DFT results

crystal	system	functional	remark	⁶⁷Zn NQCC (C_Q) [MHz]
melt-quenched amorphous InGaZnO4 (quench rate 3 K/ps)	Zn atom (bonded to 4 O; 3.59 Å from the defect) at interstitial H (charge +1; as a hydroxyl; nearest metals Zn at 2.4 Å, In at 2.7 Å, Zn at 2.9 Å, Ga at 3.0 Å and Zn at 3.0 Å)	LAK on r2SCAN geometries	such values missed their lab check; a learned potential made the glass; includes a lasting rearrangement of the glass	26.2